Simulation summary

According to HSE06 + Boltzmann transport with a constant mean free path, cubic Zr₃Hg [Pm3̄n] (r2SCAN structure) (remark: the same calculation in r2SCAN missed its lab check) has an ordinary weak-field Hall coefficient at 295 K (negative if electron-like) of 1.39 ×10⁻¹⁰ m³/C. According to ωB97M-V//r2SCAN+rVV10, the reaction H* + H* → H2(g) (recombinative desorption) at the two atoms of one dimer (Si-H and Si-H) on H-terminated Si(001)-(2×1) with one subsurface Ge atom directly below the reaction site (2.36 nm² cell) (remark: r2SCAN+rVV10 missed its lab check on barriers) has an activation barrier of 2.92 eV and a reverse barrier (from the adsorbed products) of 0.64 eV. According to r2SCAN+rVV10//rev-vdW-DF2, the reaction CH2N* → HCN* + H* on Mo/N-terminated β-Mo2N(001) (remark: not checked against measurements) has a reaction energy (each species adsorbed separately) of 0.03 eV. At the r2SCAN+rVV10 level, the reaction HfCp(NMe2)3 → C11H22HfN3* + H* (by C-H scission; HfCp(NMe2)3 = (cyclopentadienyl)tris(dimethylamido)hafnium) at a full inhibitor layer of 2,2,6,6-tetramethyl-3,5-heptanedione (enol) (bound by Hthd → C11H19O2* + ½ H2; 1.9 per nm²) on bare Ru(0001) surface (1.57 nm² cell) shows a reacting C-H distance at the transition state of 1.77 Å, a reacting H-Ru distance at the transition state of 1.84 Å and a reacting C-Ru distance at the transition state of 3.53 Å. According to LAK on r2SCAN geometries, crystalline GaAs (F-43m) containing 6.25 Sn_Ga impurities per hundred Ga sites (1.4×10²¹ cm⁻³) (periodic array of neutral dopants, at the undoped r2SCAN lattice, no spin-orbit coupling) (remark: not checked against measurements; the sampled k-points may miss some valleys) has a Fermi level above the conduction band edge (undoped host with as many electrons in jellium) of 0.697 eV. At the B2GP-PLYP-D3(BJ)//ωB97X-D3(BJ) level, dissociative electron attachment to gas-phase PI₂ yielding PI⁻ + I (remark: not checked against measurements) shows a thermochemical threshold energy at 0 K of 0.65 eV. At the binary-encounter-Bethe (BEB) theory on Hartree-Fock orbitals with an ωB97M-V threshold level, gaseous TeHBr (name: bromohydridotellurium) (remark: not checked against measurements) shows a peak total electron-impact ionization cross section of 9.66 Å² and an electron energy at the peak of the ionization cross section of 56 eV. At the HSE06 on r2SCAN+rVV10 geometries level, antipolar orthorhombic (Pbca) ZrO2 with Sc on 12.5% of the cation sites and compensating vacancies on 3.12% of the O sites (stress-free, one quasi-random Zr28Sc4O62 cell) (remark: not checked against measurements) shows a computed band gap (counting any defect levels) of 5.2 eV. At the a collision-limit estimate on ωB97M(2)//PBE0-D3(BJ) level, the gas-phase reaction MoCl5(NMe2) → MoCl5 + NMe2 (remark: not checked against measurements) shows a log10 of an upper bound on the high-pressure rate constant in s⁻¹ (200 °C) of 2.7, a log10 of an upper bound on the high-pressure rate constant in s⁻¹ (300 °C) of 5.6 and a log10 of an upper bound on the high-pressure rate constant in s⁻¹ (400 °C) of 7.7. At the hybrid DFT (HSE06) level, a Ge dangling bond (backed by two Si and one Ge) with added H near the interface of SiO2 on relaxed Si0.5Ge0.5(001) (0.9 Å into the Si0.5Ge0.5 from interface 1) (remark: one site in one model; shallow levels aren't counted; a lower structure may be missing) shows a stable charge across the gap of Si0.5Ge0.5 of 0.00 e. At the HSE06 on r2SCAN+rVV10 geometries level, a slab model of the orthorhombic Pca21 ZrO₂ (001) surface (free-standing, 6 cation layers) (polar axis c, with 2 × (F⁻ added on the positive face and O replaced by F on the negative face) per 27 Å² cell, faces named by its polarization as cut) (remark: not checked against measurements) shows an energy of the crystal that it was cut from relative to the bulk monoclinic (P21/c) phase of 62.7 meV per cation. At the r2SCAN+rVV10 level, (2,4-dimethylpentadienyl)(ethylcyclopentadienyl)ruthenium adsorbed on amorphous Al2O3 with 7.2 OH per nm² (1.11 nm² cell) (remark: one patch of a glass that a learned potential made; the slab has a lower form) shows a shortest distance from the molecule's Ru to the surface's H of 2.50 Å and a net Bader charge of the adsorbed molecule of 0.05 e. At the PBE0-D3(BJ)//ωB97X-D3(BJ) level, the gas-phase dissociation ZnMeEt → ZnEt + CH3 (remark: not checked against measurements) shows a bond dissociation energy at 0 K of 2.97 eV. According to r2SCAN+rVV10//rev-vdW-DF2, the decomposition of chemisorbed or physisorbed SiHCl to surface-bound SiCl and H on Ni/Si-terminated NiSi(111) (remark: the same calculation in rev-vdW-DF2 missed its lab check; the saddle is mainly another motion than the bond's breaking) has an activation barrier from the adsorbed reactant of 0.26 eV. At the rev-vdW-DF2 level, adsorbed H₂ on N/Ti-terminated TiN(100) (remark: this method missed its lab check on binding energies) shows a harmonic free energy of adsorption at 10 Pa (200 °C) of 0.79 eV, a harmonic free energy of adsorption at 10 Pa (300 °C) of 0.97 eV and a harmonic free energy of adsorption at 10 Pa (400 °C) of 1.14 eV. At the transition-state theory with Eckart tunneling on ωB97M-V//ωB97X-D3(BJ) level, the gas-phase addition of HCl to MoO₂Br₂ to form MoO(OH)Br₂Cl (remark: not checked against measurements; part of the path wasn't followed, so the barrier may be higher; may be far slower at low pressure) shows a log10 of the reaction probability per collision (100 °C, high-pressure limit) of -13.4, a log10 of the reaction probability per collision (200 °C, high-pressure limit) of -11.5, a log10 of the reaction probability per collision (300 °C, high-pressure limit) of -10.2 and a log10 of the reaction probability per collision (400 °C, high-pressure limit) of -9.3.